Calculated properties

Within r2SCAN+rVV10, a C atom (in C4F5; bonded to 2 F and C, and to Ir of the surface) of reacted hexafluorobutadiene (split into F (on Ir) and C4F5 (on Ir and O)) on Ir(111), with a quarter layer of O in fcc hollows (2×2) (coverage 0.98 per nm²) (remark: other products may be lower) is found to have a distance from C to its nearest bonded F neighbour of 1.37 Å, a C-F bond length (max) of 1.38 Å, a bond length d(C-C) of 1.52 Å, a C–Ir(surf) bond length of 2.08 Å and a perpendicular height above the outermost heavy atom of the adsorbate-free substrate of 0.8 Å.
A C atom (in C5HF6O2; bonded to 3 F and C; one of 2 alike) of reacted hexafluoroacetylacetone (enol) (split into C5HF6O2 (on Ga) and H (on O)) on amorphous InGaZnO4 bearing 6.9 OH groups per square nanometer (coverage 0.86 per nm²) was studied in r2SCAN+rVV10 (remark: one small patch, and a learned potential made the glass; the surface is metastable, as it has a lower form; other products may be lower), where its distance from C to its nearest bonded F neighbour equals 1.34 Å, its C-F bond length (max) equals 1.35 Å, its bond length d(C-C) equals 1.53 Å and its perpendicular height above the outermost heavy atom of the adsorbate-free substrate equals 2.7 Å.
Within r2SCAN+rVV10, a C atom (in a molecule with no bond to the surface; bonded to 3 F and C; one of 2 alike) of intact adsorbed hexafluoroacetylacetone (enol) on amorphous SiO2 bearing 4.1 OH groups per square nanometer (coverage 0.69 per nm²) (remark: one small patch, and a learned potential made the glass; the surface is metastable, as it has a lower form) is found to have a distance from C to its nearest bonded F neighbour of 1.33 Å, a C-F bond length (max) of 1.34 Å, a bond length d(C-C) of 1.52 Å and a perpendicular height above the outermost heavy atom of the adsorbate-free substrate of 2.2 Å.
A C atom (in C4F4; bonded to 2 F and C, and to Mo of the surface) of reacted hexafluorobutadiene (split into C4F4 (on Mo) and 2 × F (on Mo)) on bare Mo(110) (coverage 0.89 per nm²) was studied in r2SCAN+rVV10 (remark: other products may be lower), where its distance from C to its nearest bonded F neighbour equals 1.34 Å, its C-F bond length (max) equals 1.51 Å, its bond length d(C-C) equals 1.46 Å, its C–Mo(surf) bond length equals 2.16 Å and its perpendicular height above the outermost heavy atom of the adsorbate-free substrate equals 2.0 Å.
A C atom (bonded to 3 F and C; one of 2 alike) of intact adsorbed hexafluoroacetylacetone (enol) on bare Si(100), with buckled dimers (p(2×2)) (coverage 0.85 per nm²) was studied in r2SCAN+rVV10, where its distance from C to its nearest bonded F neighbour equals 1.34 Å, its C-F bond length (max) equals 1.35 Å, its bond length d(C-C) equals 1.51 Å and its perpendicular height above the outermost heavy atom of the adsorbate-free substrate equals 3.2 Å.